| formula | symmetry | case | functional | result | observed |
|---|---|---|---|---|---|
| cubic germanium monotelluride | Fm-3m | at 2 GPa | rev-vdW-DF2 | bulk modulus 59 GPa | GeTe (R3m) at ambient pressure: bulk modulus = 49.9 GPa |
| Co5Hg | Cmmm | - | MACE-MPA-0 (machine-learned potential) | bulk modulus 167 GPa | - |
| CoPdPtFe | I-4m2 | - | EAM (force field) | shear modulus (Hill average) 58.90 GPa; Young's modulus (Hill average) 161.7 GPa; elastic constant C11 279.6 GPa; elastic constant C12 183.2 GPa; elastic constant C13 194.2 GPa; elastic constant C33 217.4 GPa | - |
| SnZr4C2Se | P-6m2 | - | vdW-DF3-opt2 | volume 17.1 Å³ per atom | - |
| Sn3In2S3Te3 | R3m | on the lattice of In2Ge3S3Te3 | r²SCAN+rVV10 | mean distance to the nearest neighbour 2.755 Å; mean distance from the Sn site to its 3 nearest neighbours 2.720 Å | - |
| Li2CaPH | Cmcm | - | GGA-PBEsol | hole mass (harmonic mean over directions) 0.395 m_e | - |
| K2SiAsP | Ima2 | - | HSE | theoretical band gap 1.84 eV | - |
| ordered W0.5Mo0.5O3 | - | sheet, -0.8% biaxial strain in its plane | GLLB-SC | mean electron effective mass 0.59 electron masses | - |